crystal & symmetry & case & functional & ⁷⁵As nuclear quadrupole coupling constant [MHz] & EFG asymmetry parameter η & atomic spin population (Voronoi partitioning) [electrons] & atomic s spin population ρ$_{s}$ (PAW sphere) [electrons] & atomic p spin population ρ$_{p}$ (PAW sphere) [electrons] \\
\hline
zinc-blende gallium arsenide & #216 & pair made of a gallium vacancy defect and an oxygen atom occupying an arsenic lattice site, charge -1, spin 1/2, about Cs symmetry, nucleus: As with 4 Ga at 2.45 to 2.50 Å, 4.17 Å from the atom with the most spin, mean of 2 alike & HSE06 hybrid DFT & 15.6 & 0.58 & 0.039 & 0.001 & 0.023 \\